First-principles data

Compound & Space group & System & Theory & Remark & Highest-frequency Γ mode without LO–TO splitting [1/cm] \\
\hline
tetragonal Mg$_4$PbSeTe$_4$ & I4/mmm & - & r²SCAN & without LO-TO splitting & 215 \\
monoclinic InCoO$_4$ & P2$_1$/c & lattice fixed to that of IrInO$_4$ & GGA-PBEsol & without LO-TO splitting & 591 \\
hexagonal NiPdP & P-62m & - & r²SCAN & without LO-TO splitting & 336 \\
rhombohedral PdV$_2$C & R3m & - & PET-OMat-S (machine-learned potential) & without LO-TO splitting & 718 \\
Sc5Nb2O12 & C2/m & -1% biaxial strain in the (100) plane & PET-MAD-S 1.6 (machine-learned potential) & without LO-TO splitting & 787 \\
orthorhombic BSeCl & Amm2 & +1% strain applied along the [010] axis & LDA & without LO-TO splitting & 990 \\
cubic Al$_2$Hg & Fm-3m & lattice fixed to that of AuAl$_2$ & LDA & without LO-TO splitting & 289 \\
Cd2SiTe4 & I-42m & on the lattice of Mg2SiTe4 & GGA-PBEsol & without LO-TO splitting & 363 \\
tetragonal Sn$_2$Au$_2$Ba & I4/mmm & strained +1.5% in shear between [110] and [001] & MACE-MPA-0 (machine-learned potential) & without LO-TO splitting & 116 \\
trigonal PbCd$_2$S$_2$Te & P3m1 & - & PET-OMat-S (machine-learned potential) & without LO-TO splitting & 258 \\
tetragonal Zn$_2$Cd$_2$SeTe$_3$ & P-4m2 & - & Stillinger-Weber (force field) & without LO-TO splitting & 297 \\
cubic PdRuP & F-43m & - & GGA-PBEsol & without LO-TO splitting & 332 \\